{"compound": "Ga2 Se2 Te1", "space_group": "I41md, No. 109", "system": "Hg_Ga defect, 1 in 16", "method": "HLE17", "net μ_spin per cell [μB]": 1.004, "maximum atom-resolved spin moment [μB]": 0.225}
{"compound": "La3IrNi2Sn3", "space_group": "P31m", "system": "neutral Ir-on-La antisite, 27-atom cell", "method": "vdW-DF2", "density of states within about 0.4 eV of the Fermi energy [states/eV per atom]": 0.571}
{"compound": "MnHfF6", "space_group": "Fm-3m", "system": "neutral Hf vacancy, 32-atom cell", "method": "DFT-r2SCAN", "computed maximum bandgap in the neighbourhood of the Fermi energy [eV]": 2.421, "computed energy gap between occupied and unoccupied states [eV]": 0.000}
{"compound": "In3 Se8 Sn3", "space_group": "R-3m, No. 166", "method": "OFR2", "density of states within about 0.4 eV of the Fermi energy [states/eV per atom]": 0.399}
{"compound": "Sb2 Te3", "space_group": "P-3m1, No. 164", "system": "nanosheet, 3 layers", "method": "HSE06+D3", "CBM depth below vacuum [eV]": 4.17}
{"compound": "Ti4Ru5Ge", "space_group": "P4/mmm", "method": "DFT-PBEsol", "remark": "doubtful", "density of states within about 0.2 eV of the Fermi energy [states/eV per atom]": 0.235}
{"compound": "Hg1 S3 Sn2", "space_group": "I4/mmm, No. 139", "method": "r2SCAN+SOC", "remark": "doubtful: it includes the strain energy of another functional's geometry", "formation enthalpy [eV per atom]": -0.30}
{"compound": "Mg2Si2PAs3", "space_group": "C2", "system": "Ge substituting for P, 1 in 4", "method": "DFT (LDA)", "remark": "doubtful: it includes the strain energy of another functional's geometry", "substitution energy E_sub [eV]": 1.77}
{"compound": "Mn1 Mo1 P2", "space_group": "P63/mmc, No. 194", "system": "neutral Mn_P defect, 32-atom cell, from the pure elements", "method": "DFT-PBEsol", "E_f [eV]": 2.55}
{"compound": "Cu1 Ge1 O3", "space_group": "C2/m, No. 12", "method": "EV93", "remark": "not the ground state; doubtful", "direction-averaged hole mass m_h (harmonic mean) [m₀]": 2.346}
{"compound": "Ca3PbAg4Bi4", "space_group": "Cm", "method": "DFT-r2SCAN", "remark": "doubtful: it includes the strain energy of another functional's geometry", "mixing energy relative to CaAgBi and PbAgBi in the P63mc structure [meV/atom]": 11.17}
{"compound": "Cd2 Cl6 Mg1", "space_group": "C2/m, No. 12", "system": "nanosheet, 1 layer", "method": "r2SCAN+D4", "ionization energy [eV]": 8.34}
{"compound": "C2 Ti1 V2(010)", "space_group": "Immm, No. 71", "system": "4.0 Å film", "method": "HISS", "density of states within about 0.2 eV of the Fermi energy [states/eV per atom]": 0.280}
{"compound": "Se6 Sn2 Ta1", "space_group": "C2/m, No. 12", "system": "nanosheet, 2 layers", "method": "rVV10", "remark": "doubtful: the cells may differ in a second way, such as a distortion that only some of them made, so their differences needn't come from the stated change", "E_vac − E_F [eV]": 5.47}
{"compound": "Ir1 O3 Sr1", "space_group": "P63mc, No. 186", "method": "DFT-r2SCAN", "ρ [g/cm³]": 7.768, "⟨d_NN⟩ [Å]": 2.131, "unit-cell parameter a [Å]": 5.588, "cell length c [Å]": 5.183, "mean Sr–neighbor distance (9 nearest neighbors) [Å]": 2.766}
{"compound": "Au2 La1 Mg1 Zn2(11-20)", "space_group": "P-3m1, No. 164", "system": "8.9 Å film", "method": "AM05", "density of states within about 0.2 eV of the Fermi energy [states/eV per atom]": 0.583}
{"compound": "Ba1 Mn1 P2 Se8", "space_group": "P-3, No. 147", "method": "MACE-MPA-0 (machine-learned potential)", "cell volume per atom [Å³/atom]": 25.5}
{"compound": "C1 Hf6 N2", "space_group": "P-31m, No. 162", "system": "neutral C_i defect, 27-atom cell", "method": "optB88-vdW", "density of states within about 0.4 eV of the Fermi energy [states/eV per atom]": 0.565}
{"compound": "Br3 Fr1 Mn1(10-10)", "space_group": "P63/mmc, No. 194", "system": "19.8 Å film", "method": "DFT-PBEsol", "remark": "not the ground state", "ionization energy [eV]": 4.36}
{"compound": "C2 Ga1 Sb1 Sc4(11-20)", "space_group": "P-6m2, No. 187", "system": "5.0 Å film", "method": "MACE-MPA-0 (machine-learned potential)", "surface formation energy [J/m^2]": 1.32}
{"compound": "Co3 Fe4 Ni9", "space_group": "P-4m2, No. 115", "method": "PET-OMat-S (machine-learned potential)", "formation enthalpy [eV per atom]": -0.07}
{"compound": "Ga1 In1 Zn1", "space_group": "P-1, No. 2", "method": "DFT-r2SCAN", "density of states within about 0.4 eV of the Fermi energy [states/eV per atom]": 0.318}
{"compound": "S2 Se2 Sn1 Zr1", "space_group": "P-3m1, No. 164", "system": "Sb_Sn defect, 1 in 4", "method": "HSE06+D3(BJ)", "computed energy gap between occupied and unoccupied states [eV]": 0.000}
{"compound": "Br3 Fr1 Sn1", "space_group": "Pm-3m, No. 221", "method": "DFT-r2SCAN", "unit-cell parameter a [Å]": 5.855}